DFT results

Calculations on a complex of a substitutional carbon impurity and a substitutional sulfur impurity (C_{Si}–S_{Si}) in diamond cubic elemental silicon (Fd-3m) (charge state 0, C_3v symmetry) with r2SCAN yield a mean C–Si distance over 3 neighbors of the defect C atom in a 64-site cell with one k-point of 1.872 Å, a mean S–Si distance over 3 neighbors of the defect S atom in a 64-site cell with one k-point of 2.315 Å and a net μ_spin of 0 μB.